Calculated properties

Ta2O5 (Cm), W-on-Ta substitution, Wyckoff 2a (0.48, 0, 0.45), at the chemical potential limit that most favors the defect by r2SCAN with HSE06 band edges => formation energy at the VBM for charge state +1 -0.03 eV, formation energy at the VBM for charge state 0 3.71 eV, formation energy at the VBM for charge state -1 7.92 eV
La2Ag2O2TeSe (P4mm), Zr on La's site, site 1b at 0.5 0.5 0.6, in the growth that favours it most by r2SCAN with HSE06 band edges => formation energy at the VBM for charge state +1 0.24 eV